First-principles data

compound; system; theory; remark; share of surface-reflected electrons that conserve k∥; R_inter (fraction of electrons reflected into another band)
RuAl(110) (CsCl prototype) with randomly placed, subsequently annealed F atoms at an areal density of 8.0 per nm²; mean of 2 samples, 101 Å² surface cell; DFT-r2SCAN; not checked against measurements; 0.46; 0.42
fcc Cu(110) roughened by 0.75 monolayer of its own atoms on random lattice sites; mean of 2 samples, 108 Å² surface cell; DFT-r2SCAN; not checked against measurements; 0.67; 0.00